Calculated properties

the reaction CH3O* → CH3* + O* on Al-terminated θ-CuAl2(001) was studied in RPBE//rev-vdW-DF2 (remark: not checked against measurements), where its reaction energy (each species adsorbed separately) equals -1.54 eV.
Within DFT-PBEsol, Ca-Ta co-doped wurtzite GaN with 4.17% Ca and 2.08% Ta on the cation sites (fully relaxed Ga45Ca2TaN48 supercell, one special quasi-random structure) (remark: not checked against measurements) is found to have a static permittivity perpendicular to c (at fixed strain) of 10.54 and a static permittivity along c (at fixed strain) of 11.79.
Within PBE0-D3(BJ)//ωB97X-D3(BJ), gaseous ZrEtCl (name: chloro(ethyl)zirconium) (remark: not checked against measurements) is found to have an anion vertical detachment energy of 0.83 eV.
Within DFT-HSE06, wurtzite Al0.75Sc0.25N co-doped with Si on 4.17% of cation sites and C on 4.17% of anion sites (fully relaxed Al34Sc12Si2C2N46 supercell, one special quasi-random structure) (remark: the same calculation in r2SCAN+rVV10 missed its lab check) is found to have an electromechanical coupling kt² of 18.3 %.
Within r2SCAN ΔSCF on r2SCAN+rVV10 geometries, a surface In atom (bonded to 4 O; 0.7 Å below the adsorbate-free surface's top heavy atom) beside reacted GaEt3 (split into C4H10Ga (on O) and C2H5 (on Ga)) on bare a-InGaZnO4 (0.86 nm⁻² coverage) (remark: its lab check passed, but had no case like this; one small patch, and a learned potential made the glass; other products may be lower) is found to have a core-level In 3d5/2 binding-energy shift (relative to the substrate's own line) of 0.27 eV, an initial-state part of the In 3d5/2 shift (relative to the substrate's own line) of 0.22 eV and a final-state (screening) part of the In 3d5/2 shift (relative to the substrate's own line) of 0.05 eV.
Within ωB97M-V/SMD//B3LYP-D4 with 12 explicit outer waters, the aqueous equilibrium [Ni(SO4)(H2O)5] + SO4²⁻ ⇌ [Ni(SO4)2(H2O)4]²⁻ + H2O (ligand, in any protonation state: sulfate) (remark: this method missed its lab check; the method's mean absolute error on like measurements is 1.8 log units; a structure keeps a stray imaginary mode) is found to have a log10 of the binding constant at 25 °C of 0.5 and a standard Gibbs energy of reaction at 25 °C of -2.8 kJ/mol.
Within DFT (LDA), bilayer HfS2 (antiparallel, AbC AcB stacking) (biaxial strain ε = +4%, site order: bottom to top, uppercase = anion) (remark: not checked against measurements) is found to have an interlayer spacing between the facing atomic planes of 2.906 Å, an electrostatic potential step (vacuum above minus below) of 8.3 mV, an interlayer shear mode of rigid layers of 13.2 cm-1, an interlayer breathing mode of rigid layers of 31.8 cm-1 and a mean electrostatic potential at the upper layer's atoms minus the lower's of 1.6 mV.
the gas-phase reaction Al(hmds)3 → Al(hmds)2 + hmds (hmds: bis(trimethylsilyl)amido) was studied in r2SCAN-D4//PBE0-D3(BJ) (remark: not checked against measurements), where its bond dissociation enthalpy at 298 K equals 437.1 kJ/mol.
a vacuum-separated HfO2 (110) slab containing 8 cation planes and constructed from the non-centrosymmetric orthorhombic structure (space group Pca2_1) (polar along c, each face carrying 3 H2O per 36 Å² surface cell) was studied in r2SCAN+rVV10 (remark: not checked against measurements), where its energy relative to the bulk monoclinic (P21/c) phase and free H2O at 0 K equals -46.1 meV per cation and its energy of the crystal that it was cut from relative to the bulk monoclinic (P21/c) phase equals 44.8 meV per cation.
An H atom (of a hydroxyl; nearest O at 0.976 and 1.77 Å; its O has Zn at 2.09 Å (which has 4 O), In at 2.24 Å (6 O), In at 2.26 Å (6 O)) at interstitial H (charge -1; as a hydroxyl; nearest metals Zn at 2.2 Å, Zn at 2.3 Å, In at 2.5 Å, In at 2.6 Å and In at 2.6 Å) in amorphous indium zinc oxide with an atomic In:Zn ratio of 1:3 was studied in DFT-r2SCAN (remark: such values missed their lab check, which had only other elements; a learned potential made the glass; it may ionize in a larger cell; metals trap two of the electrons, and in HSE06 such forms are almost never as stable as charge +1; includes a lasting rearrangement of the glass), where its quadrupole coupling C_Q of ²H equals 0.249 MHz and its field-gradient asymmetry η equals 0.03.
Within r2SCAN on r2SCAN+rVV10 geometries, a surface Si atom (bonded to 3 Si, and to N of the adsorbate; 0.4 Å below the adsorbate-free surface's top heavy atom) beside reacted SiH(NMe2)3 (split into C4H13N2Si (on Si) and C2H6N (on Si)) on pristine p(2×2)-reconstructed Si(100) with buckled dimers (0.85 nm⁻² coverage) (remark: other products may be lower) is found to have a Bader charge of Si (ground state) of 0.36 e and a Bader charge of Si (with the core hole, counting its charge) of -0.52 e.
Within B2GP-PLYP-D3(BJ)//ωB97X-D3(BJ), the gas-phase dissociative ionization e⁻ + AlMe2(SMe) → AlMe(SMe)⁺ + CH3 + 2 e⁻ (remark: not checked against measurements) is found to have a thermochemical threshold energy at 0 K of 9.86 eV.
Dichlorodimethylsilane adsorbed on amorphous Si3N4 with 4.3 NH2 and 4.3 NH per nm² (1.16 nm² cell, gas at 10 Pa) was studied in transition-state theory on rev-vdW-DF2//r2SCAN+rVV10 (remark: not checked against measurements; one patch of a glass that a learned potential made; the slab has a lower form), where its log10 of the equilibrium fractional coverage by the intact molecule, ignoring reactions (250 °C) equals -9.2.
an interstitial O2 molecule in amorphous In-Ga-Zn oxide (In:Ga:Zn = 1:2:1) (at a site beside a void where it rests at charge 0 as a triplet O2 molecule, with O bonded to no metal, and O bonded to Zn at 2.46 Å, Fermi level at the conduction band minimum, against O2 gas) was studied in HISS (remark: a learned potential made the glass; not checked against measurements, and a related check on crystals missed; without dispersion; one site in one model), where its formation energy (charge 0) equals 0.58 eV, its formation energy (charge -1) equals -0.41 eV and its formation energy (charge -2) equals -1.47 eV.
The reaction Si-N + NH3 → Si-NH2 + H-N of one molecule with one Si-N bond in amorphous Si52N56H16 (a model of Si-rich SiN:H at 13 at.% H concentration) (single typical site: bond length 1.75 Å, Si under attack with 4 N neighbors, departing N with 3 Si neighbors and angles to the bond of 118° and 127°) was studied in r2SCAN+rVV10 (remark: not checked against measurements; the glass is a bond-switching model), where its energy of the molecule beside the bond before it reacts (relative to the free gas and the empty glass) equals -0.60 eV.
A C atom (bonded to 3 H and C, and to Al of the surface) of intact adsorbed GaEt3 on clean α-Al2O3(0001) surface (0.73 nm⁻² coverage) was studied in r2SCAN+rVV10 (remark: at best metastable, as a reacted form is lower), where its shortest bond length C-H equals 1.09 Å, its longest bond length C-H equals 1.11 Å, its bond length C-C equals 1.54 Å, its bond length C-Al (to the surface) equals 2.35 Å and its height above the adsorbate-free surface's top heavy atom equals 2.5 Å.
Within LC-ωPBE-D3(BJ)/SMD//B3LYP-D4, the aqueous reaction SiF3-N(SiH3)2 + HF + HCl (Si–N cleavage, silicon nitride cluster model) (reactants plus 3 explicit H2O, preformed etchant complex conc. 1 M, associative mechanism) (remark: this method missed its lab check; ωB97M-V's Si-N barriers are far below those from measured etch rates) is found to have a Gibbs energy barrier at 25 °C (largest rise from the reactants or any minimum reached first) of 45.9 kJ/mol and a log10 of the Eyring rate per bond in s⁻¹ (25 °C, 1 mol/L of preassociated etchant) of 4.8.
Within DFT-r2SCAN, a manganese atom occupying a titanium lattice site (Mn_Ti) in TiAlN2 (I41/amd) (alloy with ordered site occupancies) (remark: not checked against measurements) is found to have a solution energy (against bulk Mn and bulk Ti) of 2.67 eV.
Within B2GP-PLYP-D3(BJ)//ωB97X-D3(BJ), the gas-phase dipolar dissociation e⁻ + TiCl4(NH3) → TiCl4⁻ + NH3⁺ + e⁻ (remark: not checked against measurements) is found to have a thermochemical threshold energy at 0 K of 8.06 eV.
the surface reaction PF3_ads → PF2_ads + F_ads on single-crystal Rh(211) was studied in non-spin-polarized r2SCAN+rVV10//rev-vdW-DF2 (remark: the same calculation in rev-vdW-DF2 missed its lab check; these minima needn't be the lowest), where its forward barrier from the local minimum just before the transition state equals 0.246 eV and its reverse barrier from the local minimum just after the transition state equals 0.659 eV.
A free-standing 1.07 nm diameter [0001] nanowire of TaN (P-6m2) (24 atoms per repeat, as Ta12N12, 300 K, current along the wire) was studied in PBEsol on rescaled r2SCAN geometries (remark: not checked against measurements; functionals differ widely on its moments), where its ballistic conductance equals 8.24 G₀, its ballistic conductance per cross-sectional area equals 0.719 ×10¹⁵ S/m², its ratio to the bulk's ballistic conductance per area equals 22.5 and its ratio to the bulk's conductivity (at the same constant relaxation time) equals 26.3.
Li13Sn5 (P-3m1) (r2SCAN-relaxed structure) was studied in r2SCAN + SOC, where its product ρλ of resistivity and mean free path (constant mean free path, along a) equals 21.2 ×10⁻¹⁶ Ω m², its product ρλ of resistivity and mean free path (constant mean free path, along c) equals 45.2 ×10⁻¹⁶ Ω m² and its product ρλ of resistivity and mean free path (constant mean free path, from the conductivity's mean over directions) equals 25.8 ×10⁻¹⁶ Ω m².
Within r2SCAN+rVV10, Hf0.5Zr0.5O2 (polar orthorhombic Pca2₁) doped with Al on 6.25% of the cation sublattice and charge-balanced by vacancies on 1.56% of O sites (in-plane lattice fixed to the polar phase's (001) plane at +2% biaxial strain, most stable orientation of this phase, one Hf15Zr15Al2O63 special quasirandom structure) is found to have an effective coordination number of O of 3.2 and a mean bond length of O of 2.117 Å.
the gas-phase dissociative ionization e⁻ + CH2FCF3 → CF3CHF + H⁺ + 2 e⁻ (parent molecule: 1,1,1,2-tetrafluoroethane) was studied in B2GP-PLYP-D3(BJ)//ωB97X-D3(BJ) (remark: this method's mean absolute error is over its lab check's limit), where its thermochemical threshold energy at 0 K equals 17.81 eV.
the gas-phase reaction PdCl2(cod) → PdCl(cod) + Cl (cod: 1,5-cyclooctadiene) was studied in a collision-limit estimate on ωB97M(2)//PBE0-D3(BJ) (remark: not checked against measurements), where its log10 of an upper bound on the high-pressure rate constant in s⁻¹ (200 °C) equals -14.5, its log10 of an upper bound on the high-pressure rate constant in s⁻¹ (300 °C) equals -8.9 and its log10 of an upper bound on the high-pressure rate constant in s⁻¹ (400 °C) equals -4.9.
breakdown of CH3N(C)CH2CN(CH)CH3 already adsorbed on nickel (111) into CH3N(C)CH2C* and CH3NCH* was studied in optB88-vdW//rev-vdW-DF2 (remark: not checked against measurements), where its reaction energy (each species adsorbed separately) equals -0.72 eV.
a substrate-free ZrO2 film 3 cation layers thick, cut parallel to the (201) plane of the antipolar Pbca crystal (hkl relative to a 10.1 Å × 5.3 Å × 5.1 Å cell, unpassivated) was studied in HSE06 on r2SCAN+rVV10 geometries (remark: not checked against measurements; the film left that phase as it relaxed, and what it became depends on the search), where its excess energy per surface area (mean of both faces, relative to the crystal) equals 1.269 J/m², its energy relative to the bulk monoclinic (P21/c) phase equals 1049.6 meV per cation and its magnitude of the difference between its faces' vacuum levels equals 0.00 eV.
An O atom (bonded to 2 In and 2 Zn; 3.55 Å from the defect) at an O vacancy (charge 0; the missing O was bonded to 4 In; nearest metals In at 1.9 Å, In at 2.1 Å, In at 2.2 Å, In at 2.4 Å and Zn at 3.5 Å) in amorphous In-Zn oxide (In:Zn = 1:1) was studied in LAK on r2SCAN geometries (remark: such values missed their lab check; a learned potential made the glass; it may ionize in a larger cell), where its quadrupole coupling C_Q of ¹⁷O equals -3.82 MHz.
An O atom (bonded to 2 In and 1 Ga at 1.84 to 2.36 Å) in amorphous 5:1:6 indium-gallium-zinc oxide (no defects, quench #3) was studied in LAK on r2SCAN geometries (remark: such values missed their lab check; a learned potential made the glass), where its quadrupole coupling C_Q of ¹⁷O equals 4.45 MHz.
Within B2GP-PLYP-D3(BJ)//ωB97X-D3(BJ), the gas-phase dissociative electron attachment e⁻ + RhClBr → RhBr⁻ + Cl (remark: not checked against measurements) is found to have a thermochemical threshold energy at 0 K of 1.23 eV.
Within r2SCAN+rVV10//rev-vdW-DF2, the surface reaction Al(CH3CH(CH2)CH3)2Br(ads) → Al(CH3CH(CH2)CH3)2(ads) + Br(ads) on Al3Ta(110) with Al termination (remark: the same calculation in rev-vdW-DF2 missed its lab check; the top lies below the separated reactants or products) is found to have an activation barrier from the adsorbed reactant of 0.33 eV and an energy of the transition state relative to the gas-phase reactant of -1.55 eV.
NbRu (P4/mmm) (r2SCAN structure) was studied in LAK + Boltzmann transport with a constant relaxation time (remark: the same calculation in r2SCAN missed its lab check on Hall coefficients for a constant mean free path; the lattice has imaginary phonons at 295 K in one or more functionals; the mean Hall coefficient's sign depends on the scattering that is assumed), where its ordinary weak-field Hall coefficient at 295 K (negative if electron-like) (field along a) equals 0.260 ×10⁻¹⁰ m³/C, its ordinary weak-field Hall coefficient at 295 K (negative if electron-like) (field along c) equals 0.640 ×10⁻¹⁰ m³/C and its ordinary weak-field Hall coefficient at 295 K (negative if electron-like) (averaged over directions) equals 0.387 ×10⁻¹⁰ m³/C.